Simulation summary

HfO2 (Pca21), +1% uniaxial strain along [100] / DFT (PBEsol) / low-frequency dielectric constant: 21.7; vs expt.: HfO2 (orthorhombic ferroelectric, Pca21): static permittivity 30 (approximate value, polycrystalline film)
cubic Cs2AgSbCl6, applied [110]–[001] shear of +5.4% / DFT (PBEsol) / low-frequency dielectric constant: 13.1
K2TaSbO6 (Fm-3m, no. 225) / DFT (PBEsol) / low-frequency dielectric constant: 20.3
BiScSeTe2 (R3m) / PBE+D3(BJ) (remark: doubtful) / low-frequency dielectric constant: 39.8
ordered Ga0.2Al0.8P0.2As0.8 (R3m, no. 160), biaxially strained by -1% in the (0001) plane / r2SCAN meta-GGA / low-frequency dielectric constant: 10.5
low quartz (SiO2), uniaxial strain ε = +1.2% along [0001] / DFT (PBEsol) / low-frequency dielectric constant: 4.6; vs expt.: unstrained SiO2 (quartz, P3121): static permittivity 4.2
Mg3PbF8 (Pm-3m, no. 221) / DFT (PBE) / low-frequency dielectric constant: 29.9
YGaN2 (R-3m, no. 166) / DFT (PBEsol) / low-frequency dielectric constant: 51.1